Computed values

According to PET-MAD-S 1.6 (machine-learned potential), TaVNbCN2 [Amm2, orthorhombic] (1 + 1 superlattice) has an energy of formation of -0.92 eV per atom.